First-principles data

At the PBEsol level, SnPbGe3Si3 in Pm (+1.6% biaxial strain in the (001) plane) shows an energy relative to the unstrained cell of 4.620 meV/atom and a mean in-plane stress, positive in tension of 1.864 GPa. At the LDA level, InPS4 in I-4 (+1.5% uniaxial strain along [001], other dimensions held) shows an energy relative to the unstrained cell of 0.365 meV/atom and a uniaxial stress, positive in tension of 0.601 GPa.